First-principles data

MoSSe₇W₃ (P3m1, #156), Sb(Se) (site 7 of 7), 1/28 substitution
functional: r²SCAN
remark: doubtful: the moment doesn't fit the electron count, so bands are partly filled on this k-mesh
cell spin magnetic moment: 0.861 Bohr magnetons
highest spin moment of any atom: 0.117 Bohr magnetons

K₃NdO₈P₂ (P2₁/m, #11), neutral V(O) (site 3 of 6), 28-atom simulation cell
functional: PBEsol
cell spin magnetic moment: 6 Bohr magnetons
highest spin moment of any atom: 2.847 Bohr magnetons